DFT results

When an O atom (bonded to 1 Ga and 3 Zn; 2.89 Å from the defect) at an O vacancy holding two H (charge +2; as one H on metal and a hydroxyl; the missing O was bonded to 3 In and 1 Ga; nearest metals In at 2.1 Å, In at 2.2 Å, Ga at 2.3 Å, In at 2.4 Å and Ga at 3.4 Å) in a-InGaZnO4 is calculated with HSE06 on r²SCAN geometries (remark: such values missed their lab check; a learned potential made the glass; the sign means little, as η is near 1), the NQCC C_Q for ¹⁷O is 4.07 MHz.